Computed values

Within rev-vdW-DF2//r2SCAN+rVV10, the etch step (*Si)Si(OH)3 + HF(g) → *SiH + SiF(OH)3(g) (HF breaking the last Si-Si back bond; once the site has reacted with 2 H2O) on Si(111) capped by a monolayer of H, one on each topmost Si (1.15 nm² cell) (remark: not checked against measurements) is found to have an E_ads before reaction (negative = bound) of -0.51 eV, an energy of the separated products relative to the separated reactants of -1.68 eV, an energy of the adsorbed product state with respect to the separated reactants of -2.05 eV and an energy to desorb the gaseous product of 0.37 eV.